Simulation summary

Q: What does DFT (r2SCAN) give for CoPtNi$_{4}$ (Pm)?
A: The enthalpy of formation is -0.03 eV/atom.